Calculated properties

| crystal | space group | theory | average linear coefficient of thermal expansion (CTE) at 1000 K [10⁻⁶/K] | average linear coefficient of thermal expansion (CTE) at 1300 K [10⁻⁶/K] |
|---|---|---|---|---|
| HfMo2 | Fd-3m | r²SCAN | 5.4 | 5.4 |
| rock-salt MnN | - | r²SCAN | 11.9 | 12.1 |